| crystal | symmetry | theory | density of states within about 0.2 eV of the Fermi level [states/eV per atom] |
|---|---|---|---|
| Rh2CoSe6 | C2/m | PBEsol | 0.299 |